Compound	Symmetry	Case	Theory	Remark	Result
germanium	Fd-3m	N_Ge at the (111) extrinsic stacking fault, charge state +1	HSE06 on r2SCAN geometries (VASP)	not checked against measurements	segregation energy at the site closest to the fault plane (negative = bound) -0.012 eV; segregation energy at the lowest-energy site near the fault (negative = bound) -0.027 eV
B in place of one Zr atom 1.1 Å below the Si-terminated ZrSi2(021) surface	-	axes c < a < b, B relaxes off the site	RPBE on rescaled rev-vdW-DF2 geometries	the same calculation in rev-vdW-DF2 missed its lab check on pure metals; metastable, as a structure with a displaced host atom lies over 1 eV lower; reference state: a host atom moved far off its site; reference state: metastable, as the impurity lies lower away from the site	solute segregation energy (zero at the corresponding site 4.6 Å deep, negative where this site is more stable) -0.95 eV
scandium trialuminide	Pm-3m	substitutional Mg on the Al sublattice at an anti-phase boundary on (111), 1/2[1-10] translation across the fault plane	PBEsol on rescaled r2SCAN geometries (VASP)	not checked against measurements	segregation energy at the site closest to the fault plane (negative = bound) 0.085 eV; segregation energy at the lowest-energy site near the fault (negative = bound) -0.256 eV
wolfram	Im-3m	Co substituting for W at the (112) coherent twin boundary	PBEsol on r2SCAN geometries	not checked against measurements; this method finds another magnetic state	segregation energy at the site closest to the fault plane (negative = bound) -0.076 eV; segregation energy at the lowest-energy site near the fault (negative = bound) -0.502 eV
metallic silver	Fm-3m	magnesium on the silver sublattice at the γus configuration for (111) slip by 1/6[11-2]	RPBE on r2SCAN geometries	not checked against measurements	segregation energy at the site closest to the fault plane (negative = bound) -0.001 eV
GaAs	F-43m	P on As's site at the antiphase boundary on (110), after sliding sideways from the ideal structure, charge 0	PBEsol on rescaled r2SCAN geometries (VASP)	not checked against measurements; the reference site may not be converged	segregation energy at the site closest to the fault plane (negative = bound) 0.022 eV; segregation energy at the lowest-energy site near the fault (negative = bound) -0.022 eV
elemental rhodium	Fm-3m	rhenium on the rhodium sublattice at the γus configuration for (111) slip by 1/6[11-2]	RPBE on r2SCAN geometries	not checked against measurements	segregation energy at the site closest to the fault plane (negative = bound) 0.100 eV; segregation energy at the lowest-energy site near the fault (negative = bound) -0.097 eV
elemental silicon	P63/mmc	interstitial H at the I3 (T2) stacking fault on (0001), charge state +1	r2SCAN	not checked against measurements	minimum segregation energy over sites in or beside the fault (negative for attraction) -0.022 eV
AlN	P63mc	Ge on N's site at the inversion domain boundary of the type IDB* on (10-10), charge -1	HSE06 on r2SCAN geometries	not checked against measurements	segregation energy at the site closest to the fault plane (negative = bound) 0.048 eV; segregation energy at the lowest-energy site near the fault (negative = bound) -0.013 eV
BN	F-43m	Ca on B's site at the intrinsic stacking fault on (111), charge -1	HSE06 on r2SCAN geometries	not checked against measurements	dopant segregation energy at the site closest to the fault plane, taken from the side of the polar fault with the lower dopant energy, negative values meaning segregation is favored -0.955 eV
Sn_Ni in NiSi(111) (Ni/Si-terminated, site depth 1.7 Å)	-	indexed with b < a < c, Sn off-site after relaxation	BEEF-vdW on rescaled rev-vdW-DF2 geometries	the same calculation in rev-vdW-DF2 missed its lab check on pure metals; metastable, as the impurity lies over 1 eV lower away from the site; reference state: metastable, as a structure with a displaced host atom lies over 1 eV lower	solute segregation energy (zero at the corresponding site 4.0 Å deep, negative where this site is more stable) -1.07 eV
Pt	Fm-3m	Sn on Pt's site at the top of the slip by 1/6[11-2] on (111)	RPBE on r2SCAN geometries	not checked against measurements	segregation energy at the site closest to the fault plane (negative = bound) -0.137 eV
carbon incorporated at one Si lattice site 1.5 Å beneath the CoSi2(111) surface (Si-terminated)	-	-	BEEF-vdW on rescaled rev-vdW-DF2 geometries	the same calculation in rev-vdW-DF2 missed its lab check on pure metals; the thin clean slab is slightly more stable with its upper planes slid; a whole plane shifted sideways, so it may depend on the slab's size; reference state: a whole plane shifted sideways, so it may depend on the slab's size	solute segregation energy (zero at the corresponding site 6.1 Å deep, negative where this site is more stable) -0.11 eV
single I-for-Si substitution 3.0 Å under the mixed Co–Si termination of CoSi(100)	-	-	rev-vdW-DF2	this method missed its lab check on pure metals	solute segregation energy (zero at the corresponding site 4.4 Å deep, negative where this site is more stable) -0.44 eV
Cu	Fm-3m	Rh on Cu's site at the coherent twin boundary on (111)	PBEsol on r2SCAN geometries	not checked against measurements	segregation energy at the site closest to the fault plane (negative = bound) 0.013 eV; segregation energy at the lowest-energy site near the fault (negative = bound) -0.008 eV
titanium	P63/mmc	Mg substituting for Ti at the I2 intrinsic stacking fault on (0001)	PBEsol on r2SCAN geometries	not checked against measurements	segregation energy at the site closest to the fault plane (negative = bound) -0.169 eV